Calculated properties

r2SCAN+rVV10 predicts that the etch step (*O)HfF3 + H2O(g) → *OH + HfF3(OH)(g) (H2O breaking the last Hf-O back bond; once the site has reacted with 2 HF; Hf in place of the reacting Si atom; the site also has a dative bond to *OH) on α-cristobalite SiO₂(101) at a single-silanol coverage of 4.9 groups/nm² (1.63 nm² surface cell) (remark: the reference surface relaxed to a lower form) has an interatomic distance between the newly bonded O and H atoms in the product of 0.98 Å. HSE06 gives the Ge_Mg defect in ordered Mg₀.₇₅Cd₀.₂₅Te (space group No. 215) (atomically ordered alloy) (remark: a further charge may be stable) a most positive thermodynamically stable charge state of 2 e and a q_min (lowest stable charge state) of 0.00 e. DD-PBE0 on r2SCAN geometries gives a single Ni impurity atom in densified SiO₂ glass (charge state 0, averaged over the lowest-energy site in each cell) (remark: not checked against measurements; the glass is a bond-switching model; this method may prefer other sites) a solution energy (atomic Ni reference) of -0.49 eV. r2SCAN+rVV10 predicts that an unsupported (111) nanosheet comprising 10 cationic layers of orthorhombic Pca21-HfO₂ (polar c axis, OH⁻ groups added to the positive face and H⁺ ions to the negative face, 1 of each per 45 Å² surface cell) (remark: not checked against measurements) has a mean M–(μ_2-O) bond distance on the face with positive bound charge of 2.02 Å, an average q_Bader of O bound to 2 cations (P+ face) of -1.28 e, a mean M–(μ_3-O) bond distance on the face with positive bound charge of 2.16 Å, an average q_Bader of O bound to 3 cations (P+ face) of -1.33 e, a mean M–(μ_4-O) bond distance on the face with positive bound charge of 2.18 Å and an average q_Bader of O bound to 4 cations (P+ face) of -1.34 e. PBE0-D3(BJ)/SMD//B3LYP-D4 predicts that the aqueous cleavage of the Si-N bond of SiF3-NHSi(CH3)3 (a cluster model of SiCN) by F⁻ (3 further explicit waters, etchant at 1 mol/L, associative path) (remark: this method missed its lab check; the change with temperature is unreliable; ωB97M-V's Si-N barriers are far below those from measured etch rates) has a per-bond log10 TST rate (rate in s⁻¹) for 1 M etchant at T = 80 °C of 6.1. HSE06 ΔSCF on r2SCAN+rVV10 geometries gives a surface Al atom (bonded to 3 N, and to C of the adsorbate; 1.7 Å below the adsorbate-free surface's top heavy atom; one of 2 alike) beside intact adsorbed AlMe3 on AlN(0001) with 3/4 ML of F (1 ML = one per top-layer Al atom) (surface concentration Γ = 1.00 nm⁻²) (remark: its lab check passed, but had no case like this; the slab has an unscreened polarization field; the slab's own field lowers the top's lines by roughly 0.55 eV against the substrate's; a bond of the surface opens) an Al 2p3/2 relative binding energy (substrate line set to zero) of -0.14 eV. r2SCAN molecular dynamics gives one impact of a neutral 5 eV F atom on freestanding monolayer h-BN (θ = 0°, impact parameters 0.71 Å to the topmost B and 0.73 Å to the topmost N, T = 0 K, depth z positive into the slab from the highest host atom, z < 0 above it) (remark: one trajectory, not a mean) a slab kinetic energy at 115 fs of 3.22 eV, a slab kinetic energy at 156.8 fs of 2.63 eV and a slab kinetic energy at 198.7 fs of 3.10 eV. RPBE on rescaled r2SCAN geometries predicts that the bound Cl–vacancy pair, with the vacancy on the C site, in AlTa₂C (space group No. 194) (Cl coordinated by 6 Ta and 6 C, vacancy formation energy included, Cl from HCl releasing H₂, removed C referenced to elemental C) (remark: not checked against measurements; a site further from the vacancy may bind it more) has a solution energy without ZPE correction of 6.66 eV and a solution energy including r2SCAN zero-point energy of 6.67 eV. PBEsol on r2SCAN geometries predicts that interstitial Ca in amorphous SiOCN containing 11% H (energetically preferred site of each cell, arithmetic mean over cells) (remark: not checked against measurements; the glass is a bond-switching model; a charge between them is left out, as it didn't stay on the guest) has an ε(0/2+) − Ev of 2.01 eV. PBEsol on r2SCAN geometries predicts that one impact of a neutral 50 eV Ar atom on rearranged form of amorphous Si3N4 with NH2 and NH (incident along the normal, on a line that passes 1.32 Å from N 3.1 Å below the top and 1.86 Å from N 2.8 Å below the top, slab at 0 K, at the moment of the greatest force on the projectile) (remark: not checked against measurements; one trajectory, not a mean; a learned potential made the glass) has a system potential energy measured from that of the unperturbed target and the free projectile of 24.68 eV. r2SCAN-D4/SMD//B3LYP-D4 with no outer waters predicts that the aqueous conversion of [Mo(C2O4)(OH)2(H2O)2] (distorted octahedral, triplet, ligand bound by 2 carboxyl O) to [MoO(C2O4)(H2O)2] (square pyramidal, singlet, ligand bound by 2 carboxyl O) (balanced by liquid water; ligand, in any protonation state: oxalate) (remark: not checked against measurements) has a Gibbs energy change under standard-state conditions at 25 °C of 38.1 kJ mol⁻¹. r2SCAN molecular dynamics gives the recoil ejection of SiF from the surface of Si₀.₅Ge₀.₅(100)-(2×1):H, one H per dimer atom, with an F areal density of 1.6 nm⁻² replacing H (kick along the outward surface normal applied to SiF as a unit, 1 Si-Si and 2 Si-Ge surface bonds, Si 1.55 Å beneath the topmost atom, 1.22 nm² supercell, T = 0 K) (remark: not checked against measurements) an estimated asymptotic outward kinetic energy of SiF for an initial recoil energy of 7.872 eV of 0.12 eV and an estimated asymptotic outward kinetic energy of SiF for an initial recoil energy of 8.767 eV of 1.41 eV. rev-vdW-DF2 gives an ordered monolayer of the phosphonic acid C2H7O3P (R-PO(OH)2 → RPO3H* + H*, R = ethyl, H* on a surface anion) on bare ZnO(101̄0) in the wurtzite structure (remark: this kind of calculation missed its lab check; at one density or more, a proton has passed between the heads, so the equation gives their average form; at one density or more, protons moved, so the layer isn't quite the equation's product) a surface coverage that minimizes the energy per molecule (out of 2.39, 2.98 and 3.98) of 2.39 molecules/nm². HSE06 gives a vacancy of In next to interstitial H in InGaZnO4 (space group P2/m) (with its cations ordered, on the In site with 6 O neighbours at a mean 2.19 Å, net spin 2 μB at charge +2 and 1 μB at charge +1) (remark: the same atoms are lower as another defect; one vibration describes it poorly; from an extrapolated curve; such values missed their lab check) a mean number of phonons emitted (Huang–Rhys factor) on relaxing in charge state +2 from the charge +1 geometry of 84. harmonic transition-state theory on optB88-vdW//rev-vdW-DF2 gives MoBr₄* + SiCl₃* → MoBr₃* + SiBrCl₃* on Mo₅Si₃(110) (Si termination) (remark: the same calculation in rev-vdW-DF2 missed its lab check on barriers; the path's real top is probably higher; only an estimate, as no saddle converged) a 200 °C forward rate constant per site at unit coverages, log10(k/s⁻¹) of 3.6, a 300 °C forward rate constant per site at unit coverages, log10(k/s⁻¹) of 5.2, a 400 °C forward rate constant per site at unit coverages, log10(k/s⁻¹) of 6.3 and a log10(k_rev/s⁻¹) at 300 °C, per site at unit coverages of 2.0. CCSD(T)//ωB97X-D3(BJ) gives the gas-phase ion-pair formation e⁻ + Si(NMe2)2(OH) → Si(NMe2)2⁺ + OH⁻ + e⁻ (remark: not checked against measurements) a thermochemical reaction threshold ΔE(0 K) of 9.18 eV. optB88-vdW//rev-vdW-DF2 gives the reaction cyclo[CH(SiI₃)CHCHCHCH]* → cyclo[CH(SiI₂)CHCHCHCH]* + I* on Si/Ti-terminated C54-TiSi₂(131) (axes a < b < c) (remark: the same calculation in rev-vdW-DF2 missed its lab check; close to its periodic image, so may depend on the cell's size; it probably has a faster way to split) an intrinsic activation energy of the surface step, from the adsorbed reactant of 0.01 eV and a transition-state energy referenced to the vapor-phase reactant of -2.40 eV. DD-RSH-CAM predicts that Li on Hf's site in HfZrO4 (space group P21) (an ordered alloy) has a distance between Li and its nearest neighbor O in the -3 charge state of 2.02 Å and an off-center distance of the Li dopant, charge state -3 of 0.34 Å. ωB97M-V/C-PCM//B3LYP-D4 gives the oxidation of the Si–H bond in the SiGe cluster model Si(GeH₃)₃–H by H₂O₂ in aqueous solution (extra explicit H2O: 3, etchant: 1 M, path: alternative to the lowest found, mechanism: one-step oxidation) (remark: this method missed its lab check) a Gibbs free energy barrier at 25 °C (largest rise from the reactants or any preceding minimum) of 159.9 kJ mol⁻¹. PBEsol ΔSCF on r2SCAN+rVV10 geometries predicts that a C atom (bonded to 3 H and C) of intact adsorbed EtOH on bare zinc-blende ZnS(110) (surface concentration Γ = 0.82 nm⁻²) (remark: not checked against measurements) has a ΔBE C 1s (ref. C bonded to 3 H and C in gas-phase EtOH) of -0.17 eV. RPBE predicts that fcc Ir Σ27 (1 4̄ 1)/(1̄1 4̄ 5) asymmetric grain boundary (θ = 35.4°) with interstitial O (ML-potential energy ranking 40 of 123 (1 = lowest energy), solute loading 1.06 atoms per nm²) (remark: not checked against measurements; the solute changed the boundary's structure) has a ΔE_seg (reference: solute at its most stable site in bulk Ir, negative = favourable) of -1.06 eV. PBEsol on HSE06 geometries gives the Y_Al–C_Al pair in alpha-Al₂O₃ (space group No. 167) (charge 0, spin 1/2, about C1 symmetry, nucleus: Al with 6 O at 1.78 to 2.18 Å, 3.16 Å from the atom with the most spin, mean of 2 alike) (remark: the isotropic part lacks core polarization) an isotropic hyperfine parameter a for ²⁷Al of 21.2 MHz and an axial part b of the aluminum-27 hyperfine interaction (A∥ = A_iso + 2b) of 1.55 MHz. PBE0-D3(BJ)//ωB97X-D3(BJ) gives the gas-phase dissociation As(NH2)(NHtBu)2 → As(NHtBu)2 + NH2 (remark: not checked against measurements) a D_0 of 2.85 eV. PBEsol on r2SCAN geometries gives Fe in solid solution in V₂N (space group No. 162) (element-rich limits at μi = μi(pure element) or where a vacancy formation energy reaches zero, other compounds neglected) (remark: the same calculation in r2SCAN missed its lab check) an activation energy for V-vacancy-mediated diffusion at equilibrium under V-rich conditions, referenced to the most stable site of 5.12 eV and an equilibrium Ea for V-vacancy-assisted diffusion from the ground-state site, N-rich of 3.44 eV.